Computed values

gas-phase dissociation LuMe2 → LuMe + CH3 by r2SCAN-D4//ωB97X-D3(BJ) (remark: not checked against measurements) => bond dissociation energy at 0 K 2.32 eV
reaction InH₂(g) → InH(g) + H(g) by CCSD(T)//ωB97X-D3(BJ) (remark: not checked against measurements) => bond dissociation energy at 0 K 1.36 eV
the gas-phase dissociation n-C4H10 → C2H5 + C2H5, parent molecule: butane by B2GP-PLYP-D3(BJ)//ωB97X-D3(BJ) (remark: not checked against measurements) => bond dissociation energy at 0 K 3.58 eV
the gas-phase dissociation CuCp(NMe3) → Cu(NMe3) + Cp by B2GP-PLYP-D3(BJ)//ωB97X-D3(BJ) (remark: not checked against measurements) => bond dissociation energy at 0 K 3.39 eV
gas-phase dissociation RhCp(CO)(OH2) → RhCp(OH2) + CO by PBE0-D3(BJ)//ωB97X-D3(BJ) (remark: not checked against measurements) => bond dissociation energy at 0 K 2.21 eV
reaction NiFCl(g) → NiF(g) + Cl(g) by CCSD(T)//ωB97X-D3(BJ) (remark: not checked against measurements) => bond dissociation energy at 0 K 4.20 eV
gas-phase dissociation BMe3(NMe3) → BMe2(NMe3) + CH3 by PBE0-D3(BJ)//ωB97X-D3(BJ) (remark: not checked against measurements) => bond dissociation energy at 0 K 3.86 eV
gas-phase AlBr₃(CO) fragmentation yielding AlBr₃ and CO by CCSD(T)//ωB97X-D3(BJ) (remark: not checked against measurements) => bond dissociation energy at 0 K 0.44 eV
gas-phase dissociation SiH(NsBu2) → Si(NsBu2) + H by ωB97M-V//ωB97X-D3(BJ) (remark: not checked against measurements) => bond dissociation energy at 0 K 3.30 eV
dissociation of gaseous MgO into Mg and O atoms by PBE0-D3(BJ)//ωB97X-D3(BJ) (remark: not checked against measurements) => bond dissociation energy at 0 K 2.29 eV
the gas-phase dissociation NbCl4(NCO) → NbCl3(NCO) + Cl by B2GP-PLYP-D3(BJ)//ωB97X-D3(BJ) (remark: not checked against measurements) => bond dissociation energy at 0 K 3.14 eV
the gas-phase dissociation Si(NH2) → Si + NH2 by B2GP-PLYP-D3(BJ)//ωB97X-D3(BJ) (remark: not checked against measurements) => bond dissociation energy at 0 K 4.34 eV
reaction GaCl₂(NSi₂H₆)(g) → GaCl(NSi₂H₆)(g) + Cl(g) by CCSD(T)//ωB97X-D3(BJ) (remark: not checked against measurements) => bond dissociation energy at 0 K 4.30 eV
gas-phase dissociation AlH(nPr) → Al(nPr) + H by r2SCAN-D4//ωB97X-D3(BJ) (remark: not checked against measurements) => bond dissociation energy at 0 K 2.26 eV
the gas-phase dissociation Pd(PF3) → Pd + PF3 by B2GP-PLYP-D3(BJ)//ωB97X-D3(BJ) (remark: not checked against measurements) => bond dissociation energy at 0 K 2.11 eV
reaction CO(OH)₂(g) → C(OH)₂(g) + O(g), parent molecule: carbonic acid by B2GP-PLYP-D3(BJ)//ωB97X-D3(BJ) (remark: not checked against measurements) => bond dissociation energy at 0 K 6.69 eV
gas-phase dissociation SiH(OMe) → SiH + OCH3 by ωB97M-V//ωB97X-D3(BJ) (remark: not checked against measurements) => bond dissociation energy at 0 K 4.66 eV
gas-phase dissociation Si(nPr)(OMe) → Si(nPr) + OCH3 by r2SCAN-D4//ωB97X-D3(BJ) (remark: not checked against measurements) => bond dissociation energy at 0 K 4.42 eV
reaction Cl₂O(g) → ClO(g) + Cl(g) by ωB97M-V//ωB97X-D3(BJ) (remark: not checked against measurements) => bond dissociation energy at 0 K 1.45 eV
gas-phase dissociation Hf(MeCp) → Hf + MeCp by B2GP-PLYP-D3(BJ)//ωB97X-D3(BJ) (remark: not checked against measurements; spin-contaminated; an atom's spin-orbit lowering may be too small) => bond dissociation energy at 0 K 4.27 eV
gas-phase Ni(C₂H₄)(CO) fragmentation yielding Ni(C₂H₄) and CO by PBE0-D3(BJ)//ωB97X-D3(BJ) (remark: not checked against measurements) => bond dissociation energy at 0 K 2.09 eV
gas-phase dissociation MnMe(CO) → Mn(CO) + CH3 by PBE0-D3(BJ)//ωB97X-D3(BJ) (remark: not checked against measurements; a structure keeps a stray imaginary mode; a ligand is only loosely held, with no true bond) => bond dissociation energy at 0 K 2.44 eV
the gas-phase dissociation FeI2(CO)2 → FeI2(CO) + CO by PBE0-D3(BJ)//ωB97X-D3(BJ) (remark: not checked against measurements; a ground state's spin is unsure) => bond dissociation energy at 0 K 0.69 eV
the gas-phase dissociation Rh(PF3) → Rh + PF3 by r2SCAN-D4//ωB97X-D3(BJ) (remark: not checked against measurements; a ground state's spin is unsure; an atom's spin-orbit lowering may be too small) => bond dissociation energy at 0 K 2.33 eV
reaction CClI₃(g) → CI₃(g) + Cl(g) by B2GP-PLYP-D3(BJ)//ωB97X-D3(BJ) (remark: not checked against measurements) => bond dissociation energy at 0 K 2.77 eV
the gas-phase dissociation Mo(CO)4(CNMe) → Mo(CO)3(CNMe) + CO, CNMe: methyl isocyanide by B2GP-PLYP-D3(BJ)//ωB97X-D3(BJ) (remark: not checked against measurements) => bond dissociation energy at 0 K 1.68 eV
the gas-phase dissociation SiMe3Et → SiMe2Et + CH3 by r2SCAN-D4//ωB97X-D3(BJ) (remark: not checked against measurements) => bond dissociation energy at 0 K 3.62 eV
the gas-phase dissociation W(OH)2 → W(OH) + OH by B2GP-PLYP-D3(BJ)//ωB97X-D3(BJ) (remark: not checked against measurements; a ground state's spin is unsure) => bond dissociation energy at 0 K 5.52 eV
the gas-phase dissociation AsH2(NH2) → AsH2 + NH2 by ωB97M-V//ωB97X-D3(BJ) (remark: not checked against measurements) => bond dissociation energy at 0 K 2.69 eV
reaction Ta(O)H₂(g) → TaH₂(g) + O(g) by ωB97M-V//ωB97X-D3(BJ) (remark: not checked against measurements; a ground state's spin is unsure) => bond dissociation energy at 0 K 8.40 eV
the gas-phase dissociation BMe2(SiCl3) → BMe2 + SiCl3 by CCSD(T)//ωB97X-D3(BJ) (remark: not checked against measurements) => bond dissociation energy at 0 K 3.87 eV
gas-phase PtCl₂(CO)₂ fragmentation yielding PtCl₂(CO) and CO by PBE0-D3(BJ)//ωB97X-D3(BJ) (remark: not checked against measurements) => bond dissociation energy at 0 K 1.91 eV